{"compound": "LiAl5S8", "space_group": "F-43m", "method": "diffusion Monte Carlo on cohesion (with LDA's fixed nodes)", "cohesive energy by diffusion Monte Carlo [eV per atom]": 4.39}
{"compound": "Ba2BN2Br", "space_group": "R-3m", "method": "diffusion Monte Carlo on cohesion (with LDA's fixed nodes)", "cohesive energy by diffusion Monte Carlo [eV per atom]": 5.03}
{"compound": "Na4SiO4", "space_group": "P-1", "method": "diffusion Monte Carlo on cohesion (with LDA's fixed nodes)", "cohesive energy by diffusion Monte Carlo [eV per atom]": 4.53}
{"compound": "Al2SiS", "space_group": "I-42d", "method": "diffusion Monte Carlo on cohesion (with LDA's fixed nodes)", "cohesive energy by diffusion Monte Carlo [eV per atom]": 4.14}
{"compound": "Sb2O3", "space_group": "Pccn", "method": "diffusion Monte Carlo on cohesion (with LDA's fixed nodes)", "cohesive energy by diffusion Monte Carlo [eV per atom]": 4.14, "experimental value": "Sb2O3 (phase not stated): cohesive energy = 4.14 eV per atom (heats of formation)"}
{"compound": "chalcopyrite BeSnAs2", "method": "diffusion Monte Carlo on cohesion (with LDA's fixed nodes)", "cohesive energy by diffusion Monte Carlo [eV per atom]": 3.42}
{"compound": "CaAl4O7", "space_group": "C2/c", "method": "diffusion Monte Carlo on cohesion (with LDA's fixed nodes)", "cohesive energy by diffusion Monte Carlo [eV per atom]": 6.32}
{"compound": "MgAl2Se4", "space_group": "I-4", "method": "diffusion Monte Carlo on cohesion (with LDA's fixed nodes)", "cohesive energy by diffusion Monte Carlo [eV per atom]": 3.95}